Simulation summary

Crystal	Symmetry	Case	Theory	Remark	Highest-frequency Γ mode without LO–TO splitting [cm⁻¹]
CuInGeS4	I-4	+1% biaxial strain in the (100) plane	r2SCAN meta-GGA	without LO-TO splitting	378